Calculations on BC8 silicon with DFT (r2SCAN) yield a lattice constant a of 6.643 Å, a calculated density of 2.545 g/cm³ and a mean nearest-neighbor separation of 2.318 Å. Measurements on it find a = 6.636 Å (bc8) and a density of 2.559 g/cm³ (Si-III (gamma), cubic, metastable, after pressure release). Calculations on ordered Ga₀.₅Al₀.₅N (P3m1) (+1% (0001) biaxial strain) with DFT (PBE) yield a lattice constant a of 3.205 Å, a c-axis lattice parameter of 5.122 Å, a calculated density of 4.546 g/cm³, a mean nearest-neighbor separation of 1.930 Å, a shortest Ga–neighbor distance in the first coordination shell of 1.964 Å and a longest Ga–neighbour distance in the first coordination sphere of 1.988 Å.